{"compound": "silver tetrachloroaluminate", "space_group": "I-4", "method": "r2SCAN+rVV10", "bulk modulus B0 [GPa]": 13}
{"compound": "LaYBi", "space_group": "P4/nmm", "method": "DFT (r2SCAN)", "bulk modulus B0 [GPa]": 54}